DFT results

With r²SCAN+rVV10, we obtain for an SnS-type monolayer of SnTe (at +2% strain along the zigzag axis with the other axis held, relaxed from a polar start) (remark: not checked against measurements) a lattice constant along the armchair direction of 4.605 Å, a unit-cell length along the zig-zag direction of 4.591 Å, a vertical distance between the topmost and bottommost atoms of 3.01 Å, a cation off-centering along the armchair direction of 0.248 Å, a 2D electric polarization in the plane of the sheet of 228 pC/m and a cation effective charge over the full polar displacement of 6.1 e.

Calculations on an ordered monolayer of the phosphonic acid C7H9O3P (R-PO(OH)2 → RPO3H* + ½ H2, R = benzyl) on clean Au(111) single-crystal surface with optB88-vdW on rev-vdW-DF2 geometries (remark: this kind of calculation missed its lab check; without the herringbone reconstruction) yield a surface coverage that minimizes the energy per molecule (out of 3.43, 3.92 and 4.58) of 3.43 molecules/nm².

With r²SCAN+rVV10, we obtain for cubic (B1) AlN with 2.08% cation-site Hf and 2.08% anion-site C substitution (stress-free, one quasi-random Al47HfCN47 cell) an effective number of nearest neighbors of Al of 6.0, a mean interatomic distance from Al to its bonded neighbors of 2.024 Å, an effective number of nearest neighbors of Hf of 6.0, a mean interatomic distance from Hf to its bonded neighbors of 2.122 Å, an effective number of nearest neighbors of N of 6.0 and a mean interatomic distance from N to its bonded neighbors of 2.026 Å.

Calculations on the reaction Ru(EtCp)2* → Ru(EtCp)* + (EtCp)* on Al-terminated RuAl(100) precovered with 13.6 H per nm² (1.61 nm² cell) with harmonic transition-state theory on rev-vdW-DF2 (remark: this method missed its lab check on clean surfaces' barriers; any barrier to entering the layer is left out; DFT didn't follow the whole path; may be too fast, as any rise to the separated fragments isn't counted) yield a log10 of the reactive uptake coefficient at 300 °C, excluding site blocking by the layer of -2.7.

With one-shot HSE06 on r²SCAN+rVV10 orbitals and geometries, we obtain for an unsupported 6-cation-layer (100) slab cleaved from ferroelectric o-ZrO2 (Pca21) (polar axis c, 1×2 cell, bare, doped with 1 Ba for Zr and 1 O vacancy per 51 Å² cell, dopants in the second cation layer) (remark: not checked against measurements; includes a lasting rearrangement of the host) a dopant solution energy per Ba atom, rock-salt BaO consumed and monoclinic ZrO2 released of 0.671 eV per Ba.

Calculations on N(CH3)2* → CH3NCH2* + H* on C-precovered, Si-terminated Mo3Si(110) (8.9 C/nm²) (1.35 nm² cell) with harmonic transition-state theory on r²SCAN+rVV10//rev-vdW-DF2 (remark: the same calculation in rev-vdW-DF2 missed its lab check on clean surfaces' barriers; the surface itself rearranges; the barrier may be too high, as the path starts above the reactants' lowest state; the layer rearranges into a higher form than its reference, and a lower one may exist; may include a further rebuilding of the surface) yield a decadic logarithm of the forward rate coefficient in s⁻¹ at 200 °C of -1.3, a decadic logarithm of the forward rate coefficient in s⁻¹ at 300 °C of 1.1, a decadic logarithm of the forward rate coefficient in s⁻¹ at 400 °C of 2.8 and a log10 kb (s⁻¹ per site, unit coverages) at 300 °C of 5.6.

Calculations on a freestanding [111]-oriented nanowire, 1 nm in diameter, of cubic ScAl intermetallic [Pm-3m] (24 atoms per repeat, as Al12Sc12) with r2SCAN meta-GGA yield a bond deficit of the ideal cut normalised to the bulk bond count (r_cut = 3.51 Å) of 29 % and a fraction of undercoordinated atoms in the ideal bulk-cut structure of 75 %.

Calculations on the reaction Ca* + 2 HCl(g) + TMEDA(g) → Ca vacancy holding 2 H + CaCl2(TMEDA)(g) (TMEDA = tetramethylethylenediamine) at a top Ca atom (originally bonded to 5 O) on pristine CaO(100) surface (1.37 nm² cell) with r²SCAN+rVV10 (remark: not checked against measurements) yield a ΔE_rxn per atom removed (overall reaction) of -1.91 eV.

Calculations on SiH3SiH2SiH2(ads) on (Co,Si)-terminated CoSi(100) (Si precoverage = 13.7 atoms/nm²) (1.17 nm² cell) with rev-vdW-DF2 (remark: this method missed its lab check on clean surfaces) yield a formation energy referenced to gas-phase SiH4 and H2 of -0.97 eV.

With r2SCAN meta-GGA, we obtain for the β-Sn STGB with boundary plane (101) and tilt axis [010] (remark: this method missed its lab check; r2SCAN puts another bulk phase lower; may depend on the cell's size; sensitive to the k-points) a volume expansion per unit grain boundary area of -0.05 Å.

With PBEsol ΔSCF on r²SCAN+rVV10 geometries, we obtain for an F atom (in F5W; bonded to W; F-W 1.87 Å; one of 2 alike) of reacted WF6 (split into F5W (on Ga and O) and F (on Ga)) on clean β-Ga2O3(010) surface (coverage 0.73 per nm²) (remark: its lab check passed, but had no case like this; the surface is metastable, as it has a lower form; other products may be lower) a F 1s binding energy (referenced to the vacuum level of the adsorbate-free surface, calibrated to one measured line) of 691.05 eV.

Calculations on the Nb_{Zr}-V_{O} complex in monoclinic ZrO2 (charge 0, spin 1/2, on the O site with 4 Zr at a mean 2.21 Å, about C1 symmetry, nucleus: Zr with 6 O at 2.03 to 2.31 Å, 3.35 Å from the atom with the most spin) with DD-PBE0 on HSE06 geometries yield a net unpaired spin inside the atomic Voronoi polyhedron of 0.000 electrons.

With RPBE, we obtain for Mn diffusion along the Σ7 (21-30)[0001] symmetric tilt grain boundary in hcp Ru (remark: the same calculation in r2SCAN missed its lab check) a diffusion barrier of the Mn_RuV_Ru pair along [0001] of 1.40 eV, a diffusion barrier of the Mn_RuV_Ru pair along [4-510] of 2.15 eV and a barrier to manganese migration by an interstitial or interstitialcy mechanism along [0001] of 1.33 eV.

Calculations on an In atom (bonded to 6 O; 3.79 Å from the defect) at an O vacancy (charge 0; the missing O was bonded to 2 In and 2 Ga; nearest metals Ga at 1.7 Å, In at 2.3 Å, Ga at 2.4 Å, In at 2.5 Å and Ga at 3.5 Å) in amorphous In-Ga oxide (In:Ga = 3:1) with r2SCAN meta-GGA (remark: such values missed their lab check, which had only other elements; a learned potential made the glass; the structure isn't a minimum in HSE06; it may ionize in a larger cell) yield a ¹¹⁵In NQCC (C_Q) of 66 MHz and an electric-field-gradient (EFG) asymmetry η of 0.62.

Calculations on an O atom (bonded to 1 In, 1 Ga and 1 Zn; to 1 In, 1 Ga and 2 Zn without the defect; 3.29 Å from the defect) at an O vacancy holding one H (charge +1; as H on metal; the missing O was bonded to 3 In; nearest metals In at 2.1 Å, In at 2.3 Å, In at 2.5 Å, In at 3.1 Å and In at 3.2 Å) in amorphous mixed oxide of indium, gallium and zinc in the atomic proportions 4:1:1 with r2SCAN meta-GGA (remark: not checked against measurements; a learned potential made the glass; without the cell's charged background, about 0.2 eV higher per unit of positive charge; with the core hole its sign may differ) yield a ΔEB(O 1s, initial state) with respect to the pristine-film O average of 0.40 eV and an initial-state ΔBE(O 1s) vs. the same atom without the defect of -0.29 eV.

With r²SCAN+rVV10, we obtain for the reaction Ge-S + H2S → Ge-SH + H-S of one molecule with one Ge-S bond in GeS2 in the amorphous state (at one 2.22 Å bond picked as typical, with the attacked Ge bonded to 4 S, and the leaving S to 2 Ge at an angle of 106° to the bond, before the molecule comes) (remark: a learned potential made the glass) a QTAIM charge of the attacked Ge center of 1.41 e and a Bader effective charge of the departing S atom of -0.70 e.

With HISS, we obtain for a Ga dangling bond (backed by three N) with added OH near the interface of Si3N4 on the polar faces of Al0.25Ga0.75N (0.6 Å into the Al0.25Ga0.75N from interface 1, the metal face, (0001), of Al0.25Ga0.75N against Si3N4) (remark: one site in one model; a metastable level in HSE06; a lower structure may be missing; the passivant also bonds to other atoms; the carrier is trapped on other atoms nearby; its depth differs with its charge; the same calculation in HSE06 missed its lab check) a thermodynamic charge transition level ε(+2/+1) referenced to the Al0.25Ga0.75N valence band maximum of 1.45 eV and a thermodynamic charge transition level ε(+2/0) referenced to the Al0.25Ga0.75N valence band maximum of 1.15 eV.

With RPBE//rev-vdW-DF2, we obtain for the reaction CH3OH* → CH3* + OH* on Rh(111) precovered with 1.9 (EtCp) per nm² (1.57 nm² cell) an ETS − EIS, with the adsorbed reactant as initial state of 2.32 eV, a reverse activation energy relative to the separately adsorbed products of 2.01 eV and an apparent activation energy relative to the gas-phase reactant of 2.34 eV.

With LC-ωPBE-D3(BJ)/SMD//B3LYP-D4 with no outer waters and a literature proton hydration energy, we obtain for the acid ionization of [Au(C6H5N3)(H2O)3]³⁺ in water to H⁺ and the conjugate base [Au(C6H5N3)(OH)(H2O)2]²⁺ (ligand, in any protonation state: benzotriazole) (remark: the same calculation in ωB97M-V/SMD missed its lab check; the method's mean absolute error on like measurements is 4.1 log units) a pKa (25 °C) of -16.2.

Calculations on Ir_{Zn} in zinc-blende ZnTe with DD-RSH-CAM (remark: spin-orbit coupling matters here, and is left out; less sure for a partly filled d or f shell) yield an ε(0/+1) − Ev of 0.35 eV, an Ec − ε(0/+1) of 2.46 eV, an ε(-1/0) − Ev of 1.55 eV and an Ec − ε(-1/0) of 1.26 eV.

With r²SCAN molecular dynamics, we obtain for the recoil ejection of Cu from the surface of bare Cu2O(111) surface (kick along the outward normal to the Cu atom, which has 1 Cu-O bond to the surface and lies 1.23 Å below the highest atom, 1.24 nm² cell at 0 K, one trajectory after a recoil of 4.418 eV) (remark: may be off, as the trajectory didn't conserve energy well) a largest force drawing Cu back toward the surface of 1.36 eV/Å, a height of the Cu atom above its initial position when the force peaks of 2.34 Å, an emission angle with respect to the normal at the moment the copper escapes the surface of 24 °, a lateral KE of the ejected Cu as it comes clear of 0.07 eV, a total kinetic energy of the slab atoms at the moment the Cu comes clear of 0.50 eV and a maximum substrate atom displacement at the moment of Cu escape of 0.55 Å.

Calculations on a Ge dangling bond (backed by two Si and one Ge) with added F near the interface of SiO2 on relaxed Si0.5Ge0.5(001) (1.4 Å into the Si0.5Ge0.5 from interface 1) with HSE06 hybrid DFT (remark: one site in one model; shallow levels aren't counted; a lower structure may be missing) yield a charge state stable throughout the band gap of Si0.5Ge0.5 of 0.00 e.

Calculations on Ni_2 on fully CH3-terminated Si(111) (one CH3 on each top Si atom) (lowest form found, unreacted with the surface) with rev-vdW-DF2 (remark: the same calculation in r2SCAN+rVV10 missed its lab check; an atom lies within the surface; may include a change of the surface itself; the lowest form lies wholly beneath the top layer; a much lower form may have been missed; the program warned about an electronic state; the flat form isn't level) yield an energy released per atom on forming the adsorbed cluster from free gas-phase atoms (positive if exothermic) of 4.11 eV.

With PBEsol on r²SCAN geometries, we obtain for K on Mo's site in amorphous MoN (mean over sites) (remark: not checked against measurements; a learned potential made the glass; other atoms move most in some hops; some hops don't start from their lowest state; only 1 site gave a value; sites were chosen for an easy hop of the host's atom) a jump barrier into an adjacent molybdenum vacancy of 0.48 eV.